Calculations on MnBrCl (space group C2/m) with r²SCAN+rVV10 yield a ρ_calc of 3.83 g/cm3 and a formation energy with respect to competing phases of 3 meV/atom.
Calculations on NiPt2Zn3Sb3 (space group P3m1) with GGA-PBE yield a volume of 19.5 A^3/atom.
Calculations on a (100)-oriented CaAgSi surface (space group Pnma) with r2SCAN meta-GGA yield an E_surf of 0.97 J/m2.
Calculations on SrHfO3 (space group Pnma) with r2SCAN meta-GGA yield an EST (hole) of 0.56 eV and a single-particle level of the hole polaron measured from the VBM of 1.65 eV.
Calculations on Ca3SnSe4 (space group I4_132) with r2SCAN meta-GGA yield a volume of 26.7 A^3/atom.
Calculations on zinc aluminum telluride (space group I-42m) with HSE06+D3 yield a computed bandgap energy of 2.06 eV.
With HSE06 trap levels in a Markov noise model with charge-sheet steps, we obtain for HfO2:Zr (3.25 nm, uncomplexed Zr) on SiO2 (1.4 nm) with dipole = +0.4 V a log₁₀ of the random telegraph signal (RTS) noise in µV of 2.27.
With VASP (HSE06, coarse mesh), we obtain for GaIn3As3Sb strained by −1.2% a log10 of the direct electron Auger coefficient Cn of -26.28 cm⁶/s, a log₁₀ C_hhe (direct) of -26.19 cm⁶/s and an intervalley separation from Γ to the lowest X or L valley of 0.512 eV.